## K₂TeS₃ [P2₁/c, #14], (023) surface plane
r²SCAN results
specific surface energy: 0.16 J m-2

## ScIn₂S₄ [R3̄m, #166], (0001) surface plane
rev-vdW-DF2 results
specific surface energy: 0.14 J m-2